DFT results

compound	system	functional	remark	energy above the polar orthorhombic phase (Pca2_1) [meV per formula unit]
monoclinic (P21/c) HfO2 with Al on 3.12% of the cation sites and Ta on 3.12% of the cation sites	stress-free, one quasi-random Hf30AlTaO64 cell	r2SCAN	not checked against measurements	-64.5
antipolar orthorhombic Pbca Hf<sub>0.5</sub>Zr<sub>0.5</sub>O<sub>2</sub> with a scandium cation fraction of 18.8% and a compensating oxygen-vacancy concentration of 4.69% of O sites	fully relaxed, single Hf<sub>13</sub>Zr<sub>13</sub>Sc<sub>6</sub>O<sub>61</sub> SQS	HSE06 on r²SCAN+rVV10 geometries	not checked against measurements; the polar phase is strongly distorted; a more distorted form of the stress-free polar phase is lower	-6.3
(Y, F)-codoped ZrO<sub>2</sub> in the antipolar Pbca structure (3.12% cation and 1.56% anion substitution, respectively)	fully relaxed, single Zr<sub>31</sub>YO<sub>63</sub>F SQS	PBEsol	not checked against measurements	-10.0
tetragonal (P42/nmc) Hf0.5Zr0.5O2 with Yb on 18.8% of the cation sites and compensating vacancies on 4.69% of the O sites	stress-free, one quasi-random Hf13Zr13Yb6O61 cell	HSE06 on r²SCAN+rVV10 geometries	the same calculation in r2SCAN+rVV10 missed its lab check; the polar phase is strongly distorted; nearer to cubic than to tetragonal	-43.5
antipolar orthorhombic (Pbca) HfO2 with Ce on 6.25% of the cation sites, with the dopants filling adjacent cation planes in turn, normal to the polar phase's c axis	Hf<sub>30</sub>Ce<sub>2</sub>O<sub>64</sub> supercell, cell shape and volume relaxed to zero stress	r2SCAN	not checked against measurements	-12.8
Ti-doped tetragonal ZrO<sub>2</sub> (P42/nmc) with 9.38% of the cation sites substituted	fully relaxed, single Zr<sub>29</sub>Ti<sub>3</sub>O<sub>64</sub> SQS	r2SCAN	the same calculation in r2SCAN+rVV10 missed its lab check	10.6
Ce-doped tetragonal HfO<sub>2</sub> (P42/nmc) with 9.38% of the cation sites substituted	fully relaxed, single Hf<sub>29</sub>Ce<sub>3</sub>O<sub>64</sub> SQS	LDA	the same calculation in r2SCAN+rVV10 missed its lab check	38.1
HfO<sub>2</sub>, tetragonal, S.G. P42/nmc, cation sites 6.25% Lu and 6.25% Ta	fully relaxed, single Hf<sub>28</sub>Lu<sub>2</sub>Ta<sub>2</sub>O<sub>64</sub> SQS	r²SCAN+rVV10	this method missed its lab check; the tetragonal cell is distorted, and is tetragonal only on average	65.3
O-deficient, Fe-doped monoclinic ZrO<sub>2</sub> (P21/c), 12.5% of cation sites holding Fe and 3.12% of O sites empty for charge neutrality	fully relaxed, single Zr<sub>28</sub>Fe<sub>4</sub>O<sub>62</sub> SQS	r2SCAN	not checked against measurements	-36.1
orthorhombic Hf<sub>0.5</sub>Zr<sub>0.5</sub>O<sub>2</sub> (Pbcn, nonpolar) doped with 3.12 cation% Gd and 1.56 anion% F	fully relaxed, single Zr<sub>16</sub>Hf<sub>15</sub>GdO<sub>63</sub>F SQS	r²SCAN+rVV10	not checked against measurements	92.0
monoclinic (P21/c) Hf0.5Zr0.5O2 with Be on 3.12% of the cation sites and compensating vacancies on 1.56% of the O sites	stress-free, one quasi-random Zr16Hf15BeO63 cell	r2SCAN	not checked against measurements	-55.1
antipolar orthorhombic (Pbca) ZrO2 with Be on 3.12% of the cation sites and compensating vacancies on 1.56% of the O sites	stress-free, one quasi-random Zr31BeO63 cell	LDA	not checked against measurements	-13.3
antipolar orthorhombic Pbca HfO<sub>2</sub> with a neodymium cation fraction of 12.5% and a compensating oxygen-vacancy concentration of 3.12% of O sites	fully relaxed, single Hf<sub>28</sub>Nd<sub>4</sub>O<sub>62</sub> SQS	LDA	not checked against measurements; the polar phase is strongly distorted	0.2
tetragonal (P42/nmc) HfO2 with Sm on 6.25% of the cation sites and compensating vacancies on 1.56% of the O sites	stress-free, one quasi-random Hf30Sm2O63 cell	HSE06 on r²SCAN+rVV10 geometries	the same calculation in r2SCAN+rVV10 missed its lab check; the tetragonal cell is distorted, and is tetragonal only on average	35.2
non-polar orthorhombic (Pbcn) Hf0.5Zr0.5O2 with Pb on 3.12% of the cation sites and compensating vacancies on 1.56% of the O sites	stress-free, one quasi-random Zr16Hf15PbO63 cell	HSE06 on r²SCAN+rVV10 geometries	not checked against measurements	31.0
t-phase (P42/nmc) Hf<sub>0.75</sub>Zr<sub>0.25</sub>O<sub>2</sub> with an uncompensated O-vacancy concentration of 1.56% of O sites	fully relaxed, single Hf<sub>24</sub>Zr<sub>8</sub>O<sub>63</sub> SQS	HSE06 on r²SCAN+rVV10 geometries	the same calculation in r2SCAN+rVV10 missed its lab check	62.4
P21/c HfO<sub>2</sub> with 3.12% of the cations replaced by Al and 3.12% by Nb	fully relaxed, single Hf<sub>30</sub>AlNbO<sub>64</sub> SQS	r2SCAN	not checked against measurements	-64.4
antipolar orthorhombic Pbca ZrO<sub>2</sub> with a bismuth cation fraction of 18.8% and a compensating oxygen-vacancy concentration of 4.69% of O sites	fully relaxed, single Zr<sub>26</sub>Bi<sub>6</sub>O<sub>61</sub> SQS	PBEsol	not checked against measurements; a more distorted form of the stress-free polar phase is lower	0.6
tetragonal (P42/nmc) HfO2 with Al on 12.5% of the cation sites and compensating vacancies on 3.12% of the O sites, with the dopants filling adjacent cation planes in turn, normal to the polar phase's b axis	stress-free, Hf28Al4O62 cell	r2SCAN	the same calculation in r2SCAN+rVV10 missed its lab check	-2.0
P42/nmc-phase ZrO<sub>2</sub> with 6.25% Y and 6.25% Gd cation substitution, compensated by vacancies on 3.12% of the O sites	fully relaxed, single Zr<sub>28</sub>Y<sub>2</sub>Gd<sub>2</sub>O<sub>62</sub> SQS	r2SCAN	the same calculation in r2SCAN+rVV10 missed its lab check; a more distorted form of the stress-free polar phase is lower	-46.5
O-deficient, Yb-doped monoclinic ZrO<sub>2</sub> (P21/c), 6.25% of cation sites holding Yb and 1.56% of O sites empty for charge neutrality	fully relaxed, single Zr<sub>30</sub>Yb<sub>2</sub>O<sub>63</sub> SQS	r²SCAN+rVV10	not checked against measurements	-28.5
baddeleyite-type (P21/c) ZrO<sub>2</sub> with Sn substituting 6.25% of the cations and uncompensated vacancies on 3.12% of the O sites	fully relaxed, single Zr<sub>30</sub>Sn<sub>2</sub>O<sub>62</sub> SQS	LDA	not checked against measurements	-21.8
P21/c Hf<sub>0.5</sub>Zr<sub>0.5</sub>O<sub>2</sub> with 3.12% of the cations replaced by In and 3.12% by Ta	fully relaxed, single Hf<sub>15</sub>Zr<sub>15</sub>InTaO<sub>64</sub> SQS	r2SCAN	not checked against measurements	-52.7
monoclinic (P21/c) ZrO2 with Ga on 12.5% of the cation sites and Ta on 12.5% of the cation sites	stress-free, one quasi-random Zr24Ga4Ta4O64 cell	LDA	not checked against measurements	-42.6
HfO<sub>2</sub> in the monoclinic P21/c phase with cation-site fractions of 6.25% Gd and 6.25% Sc and a compensating O-site vacancy fraction of 3.12%	fully relaxed, single Hf<sub>28</sub>Gd<sub>2</sub>Sc<sub>2</sub>O<sub>62</sub> SQS	LDA	not checked against measurements	-33.9
antipolar Pbca phase of ZrO<sub>2</sub> with 6.25% of the cations replaced by Gd, another 3.12% by Ce and 1.56% of the O atoms removed for charge compensation	fully relaxed, single Zr<sub>29</sub>Gd<sub>2</sub>CeO<sub>63</sub> SQS	r²SCAN+rVV10	not checked against measurements	-5.3
antipolar Pbca phase of Hf<sub>0.5</sub>Zr<sub>0.5</sub>O<sub>2</sub> with 3.12% of the cations replaced by Y, another 3.12% by Gd and 1.56% of the O atoms removed for charge compensation	fully relaxed, single Hf<sub>15</sub>Zr<sub>15</sub>YGdO<sub>63</sub> SQS	r²SCAN+rVV10	not checked against measurements	-12.7
(Ta, N)-codoped HfO<sub>2</sub> in the antipolar Pbca structure (6.25% cation and 3.12% anion substitution, respectively)	fully relaxed, single Hf<sub>30</sub>Ta<sub>2</sub>O<sub>62</sub>N<sub>2</sub> SQS	HSE06 on r²SCAN+rVV10 geometries	not checked against measurements	-12.4
t-phase (P42/nmc) ZrO<sub>2</sub> with Al dopants on 6.25% of cation sites and both compensating (1.56%) and uncompensated (3.12%) vacancies on the O sublattice	fully relaxed, single Zr<sub>30</sub>Al<sub>2</sub>O<sub>61</sub> SQS	r²SCAN+rVV10	this method missed its lab check	11.8
antipolar Pbca phase of ZrO<sub>2</sub> with 3.12% of the cations replaced by Gd, another 3.12% by Ga and 1.56% of the O atoms removed for charge compensation	fully relaxed, single Zr<sub>30</sub>GdGaO<sub>63</sub> SQS	r²SCAN+rVV10	not checked against measurements	-12.0
antipolar o-HfO<sub>2</sub> (Pbca) with Zr substituted at 50% of the cation sites	fully relaxed, single Hf<sub>16</sub>Zr<sub>16</sub>O<sub>64</sub> SQS	r2SCAN	not checked against measurements	-13.0
monoclinic (P21/c) HfO2 with Sc on 18.8% of the cation sites and compensating vacancies on 4.69% of the O sites	stress-free, one quasi-random Hf26Sc6O61 cell	PBEsol	not checked against measurements; the polar phase is strongly distorted; a more distorted form of the stress-free polar phase is lower	-60.3